DFT results

Se–Sr pair (neutral atoms, isolated), lowest-lying state found, measured from the free-atom dissociation limit by scalar-relativistic CCSD(T) (remark: not checked against measurements) => interaction energy at a separation of 0.35 Å 5596.1 eV, interaction energy at a separation of 0.4 Å 3878.4 eV, interaction energy at a separation of 0.45 Å 2777.6 eV, interaction energy at a separation of 0.5 Å 2063.3 eV, interaction energy at a separation of 0.6 Å 1129.5 eV, interaction energy at a separation of 0.7 Å 641.9 eV
the gas-phase dissociative ionization e⁻ + InMe(iPr) → In(iPr)⁺ + CH3 + 2 e⁻ by B2GP-PLYP-D3(BJ)//ωB97X-D3(BJ) (remark: not checked against measurements) => thermodynamic energy threshold E$_{thr}$ at 0 K 7.62 eV
Ca-Ti co-doped wurtzite Al$_{0.67}$Sc$_{0.33}$N with 4.17% Ca and 4.17% Ti on the cation sites, σ = 0, single SQS configuration, Al$_{28}$Sc$_{16}$Ti$_2$Ca$_2$N$_{48}$ by r2SCAN+rVV10 => ECN(Al) 4.0, mean bond length of aluminum atoms 1.911 Å, ECN(Sc) 4.0, mean bond length of scandium atoms 2.078 Å, ECN(Ti) 3.9, mean bond length of titanium atoms 1.939 Å
EtNH2 adsorbed on amorphous Al2O3 with 7.2 OH per nm², molecular adsorption, coverage 0.90 nm⁻² by r2SCAN+rVV10 (remark: not checked against measurements; one small patch, and a learned potential made the glass; the surface is metastable, as it has a lower form) => adsorption energy, defined as E(adsorbate/surface) − E(surface) − E(free adsorbate) -1.48 eV
H$_3$O⁺-mediated Si–N hydrolysis in the SiN_x cluster model Si(NH$_2$)$_2$F-NHSiH$_3$ in aqueous acid, associative pathway, 4 additional explicit waters, etchant concentration 1 mol/L by ωB97M-V/C-PCM//B3LYP-D4 (remark: this method missed its lab check; a structure keeps a stray imaginary mode) => free energy of intermediate 2 (an adduct) with respect to the isolated reactants at 25 °C -19.2 kJ/mol
HCO adsorbed on Ni(111) by RPBE//rev-vdW-DF2 (remark: the same calculation in rev-vdW-DF2 missed its lab check) => E$_f$ [CH$_4$(g)/H$_2$O(g)/H$_2$(g) reference] 2.17 eV
the reaction Al(CH3)ClF* → Al(CH3)F* + Cl* on Al-terminated RuAl(100) by optB88-vdW//rev-vdW-DF2 (remark: this method puts whole depositions too far uphill) => Δ$_r$E for separately adsorbed species 0.54 eV
pristine Ru(0001), tetrakis(tert-butoxo)hafnium adsorbed on a full inhibitor layer of trimethoxy(propyl)silane (bound by Si(nPr)(OMe)3 → SiC6H15O3* + ½ H2; 1.9 per nm²), less one molecule per cell,, lateral cell area 1.57 nm², under 10 Pa of gas by transition-state theory on optB88-vdW//r2SCAN+rVV10 (remark: not checked against measurements; with estimated vibrations) => log10 of the equilibrium site occupancy (fraction of sites) by the intact molecule at 250 °C, neglecting reactions -3.1
adsorbate-free wurtzite ZnO(10-10), ligand transfer O* + SO2Cl2 → O-SO2Cl* + Cl*, which hands Cl to a top Zn atom (originally bonded to 3 O), periodic surface cell, 1.34 nm² in area by RPBE//r2SCAN+rVV10 (remark: not checked against measurements) => binding energy of the reactant on the surface before reaction (negative if bound) 0.17 eV, reaction energy from the separated reactants to the product -1.76 eV
CHCCHC on the (211) surface of iridium by optB88-vdW//rev-vdW-DF2 (remark: the same calculation in rev-vdW-DF2 missed its lab check) => formation energy relative to CH$_4$(g) and H$_2$(g) 4.17 eV
Al3Sc in Pm-3m, free-standing 0.46 nm diameter [111] nanowire, 7 atoms per repeat, as Al5Sc2 by RPBE on rescaled r2SCAN geometries (remark: partly reconstructed from the ideal cut; its moments gain little, and may vanish with more k-points) => highest atom-resolved magnetic moment 0.00 Bohr magnetons
amorphous-phase SiO$_2$, one Kr atom, at one cell's limiting aperture, a ring window of 8 Si and 8 O atoms, centered 2.05 Å from the closest atom of the undeformed glass, nearest contact Kr–O 2.69 Å by r2SCAN on r2SCAN+rVV10 geometries (remark: not checked against measurements; a learned potential made the glass) => E$_a$ for permeation (highest transition state on the easiest route through the glass vs. the free gas) 1.90 eV, diffusion activation energy E$_D$ (maximum along the most favourable pathway through the glass, measured from the most stable site) 1.96 eV
an adlayer of CH on Al-terminated Al3Ti(110), 1.4 nm² cell by rev-vdW-DF2 (remark: not checked against measurements; the surface itself rearranges) => mean formation energy per adsorbate at 8.6 per nm², against CH$_4$(g) and H$_2$(g) 1.49 eV
In-Ga-Zn oxide (amorphous, 1:1:2 metal atomic ratio), O atom (bonded to 2 In and 2 Zn; 2.77 Å from the defect) at interstitial H (charge +1; as a hydroxyl; nearest metals Zn at 2.5 Å, Zn at 2.6 Å, In at 2.7 Å, In at 2.8 Å and Ga at 2.9 Å) by r²SCAN (remark: such values missed their lab check; a learned potential made the glass; includes a lasting rearrangement of the glass) => ¹⁷O QCC (C_Q) -3.11 MHz, asymmetry parameter of the nuclear quadrupole interaction 0.53
bare Cu(111) surface, C atom (bonded to 3 H and S) of intact adsorbed MeSH, adsorbate coverage of 1.14 per nm² by RPBE ΔSCF on r2SCAN+rVV10 geometries (remark: its lab check passed, but had no case like this) => C 1s core-electron binding energy (CEBE) from E$_F$ on a scale anchored to one measured line 285.33 eV
B3 aluminum arsenide, arsenic–aluminum divacancy, most stable geometry for each charge state by r²SCAN (remark: not checked against measurements) => V$_{rel}$ (q = -2, E$_F$ = VBM) -25.6 Å3, relaxation volume of the defect with charge -2, electron chemical potential at the CBM -19.3 Å3, slope of defect formation energy vs. (001) biaxial tensile strain, charge state -2, Fermi level at VBM 127 meV/%, rate of change of the formation energy with uniaxial-stress tensile strain along [110], q = -2, Fermi energy at the valence band edge, lowest value over orientations 46 meV/%, maximum strain derivative of the defect formation energy over orientations, uniaxial tension along [110], charge state -2, Fermi level at the VBM 80 meV/%
a-InGaZnO$_4$ obtained at a quenching rate of 270 K ps⁻¹, O atom (neighbours Zn at 1.91 Å (which has 4 O), Zn at 1.95 Å (3 O), Zn at 2.05 Å (4 O), In at 2.23 Å (5 O); 2.68 Å from the defect) at an O vacancy (charge 0; the missing O was bonded to 2 In, 1 Ga and 1 Zn; nearest metals Ga at 1.6 Å, In at 1.9 Å, Zn at 2.0 Å, In at 2.3 Å and In at 3.6 Å), 1 eV broadening applied, energy calibrant: measured ZnO peak by LAK with a full core hole on r2SCAN geometries (remark: not checked against measurements; a learned potential made the glass) => oxygen K-edge photoabsorption cross section at peak 1 of 4 1.08 Mb, X-ray absorption cross-section σ at the 2nd of 4 O K-edge peaks 0.62 Mb, σ$_{peak}$ (O K-edge XAS, peak 3 of 4) 0.41 Mb, O K-edge XAS peak cross-section (peak 4 of 4) 0.42 Mb
Al(C$_2$H$_5$)$_3$ on the Al/Rh-terminated (110) surface of RhAl by rev-vdW-DF2 (remark: this method missed its lab check on binding energies) => harmonic Gibbs free energy of adsorption at 10 Pa and 200 °C -0.27 eV, harmonic Gibbs free energy of adsorption at 10 Pa and 300 °C 0.04 eV, harmonic Gibbs free energy of adsorption at 10 Pa and 400 °C 0.34 eV
Y-doped t-HfO$_2$ (P42/nmc, 6.25% cation substitution, 1.56% of O sites vacant for charge compensation, dopants filling successive cation planes normal to the polar-phase c axis), Hf$_{30}$Y$_2$O$_{63}$ cell at its equilibrium lattice parameters by r2SCAN+rVV10 => ECN(Y) 7.6, mean bond length of yttrium atoms 2.317 Å, ECN(Hf) 6.7, mean bond length of hafnium atoms 2.137 Å, ECN(O) 3.4, mean bond length of oxygen atoms 2.146 Å
amorphous SiOCN (hydrogen content 11 at.%, cell composition Si$_{40}$O$_{40}$N$_{18}$C$_{10}$H$_{14}$), reaction Si-O + H2O → Si-OH + H-O of one molecule with one Si-O bond, single typical site: bond length 1.62 Å, Si under attack with 3 O and 1 N neighbors, departing O with 2 Si neighbors and a bond angle of 120° by r2SCAN+rVV10 (remark: the glass is a bond-switching model; the attacked bond doesn't fully break) => ΔE$_{ZPE}$ at the TS (vs. free gas + empty glass) 0.02 eV, reaction-energy zero-point correction ΔZPE (free gas and pristine glass as reference) 0.12 eV
pristine Mo(110), reaction SiMe2(NMe2)2 → SiMe2(NMe2)* + NMe2* (SiMe2(NMe2)2 = bis(dimethylamino)dimethylsilane), lateral cell area 1.12 nm², under 10 Pa of gas by transition-state theory on r2SCAN+rVV10 (remark: this method missed its lab check on sticking probabilities; crowded by its periodic images; the product can fall back, so it assumes a further step that takes 1 s) => log10 of net reaction events per site per second at 150 °C, disregarding competing reactions 4.3, log10 of net reaction events per site per second at 250 °C, disregarding competing reactions 4.3, log10 of net reaction events per site per second at 350 °C, disregarding competing reactions 3.5, log10 of net reaction events per site per second at 450 °C, disregarding competing reactions 0.9
NHCl + Cl⁺ + 2e⁻ channel in the electron ionization of gas-phase NHCl$_2$ by CCSD(T)//ωB97X-D3(BJ) (remark: not checked against measurements) => thermodynamic energy threshold E$_{thr}$ at 0 K 14.87 eV
wurtzite Al$_{0.67}$Sc$_{0.33}$N with hafnium substituted on 18.8% of cation sites and a compensating cation-vacancy concentration of 6.25% of cation sites, cell and ions relaxed to zero stress, one Al$_{20}$Sc$_{16}$Hf$_9$N$_{48}$ SQS cell, single ferroelectric domain by HSE06 (remark: the same calculation in r2SCAN+rVV10 missed its lab check) => piezoelectric strain constant d$_{33}$ 168.0 pm/V, piezoelectric strain constant d$_{31}$ -56.1 pm/V, piezoelectric strain constant d$_{15}$ -0.3 pm/V, effective thin-film piezoelectric constant d33,f, clamped in plane, along c 43.99 pm/V
a-Si$_3$N$_4$ slab terminated by NH$_2$ (4.3 nm⁻²) and NH (4.3 nm⁻²), reaction [CHO2]* + Hf(NMe2)4 → NMe2* + [CHO2]Hf(NMe2)3 (Hf(NMe2)4 = tetrakis(dimethylamido)hafnium) at a full inhibitor layer of HCOOH (bound by HCOOH + NH2* → CHO2* + NH3; 4.3 per nm²), less one molecule per cell,, 1.16 nm² of surface per supercell by optB88-vdW//r2SCAN+rVV10 (remark: not checked against measurements; an unconfirmed saddle; its edge-sharing tetrahedra may be unusually reactive; one patch of a glass that a learned potential made; the slab has a lower form) => E$_{TS}$ − E(separated reactants) -0.27 eV, reaction barrier from the adsorbed state 1.00 eV